Simulation summary

compound, space group, system, method, frequency below which heat is carried (50%) [cm-1], frequency below which heat is carried (90%) [cm-1]
211 MAX phase Ta₂AlC, -, temperature: 600 K, DFT-r2SCAN, 109, 171
O3 W1, P2₁2₁2₁, temperature: 300 K, DFT-r2SCAN, 84, 273
Ba5Sb3F, I4/mcm, at 300 K, r2SCAN+rVV10, 31, 99
Al1 Ga1 Mg1 S4, I4̄, temperature: 600 K, DFT-r2SCAN, 55, 111
Co1 Cr4 Mn1 S8, F4̄3m, temperature: 600 K, DFT-r2SCAN, 64, 149
F1 Lu1 S1, R3̄m, temperature: 300 K, DFT-r2SCAN, 53, 117
N2 O3 Zr3, Cm, temperature: 300 K, DFT-r2SCAN, 69, 202
SrZnCoF6, P-31c, at 300 K, r2SCAN+U, 51, 132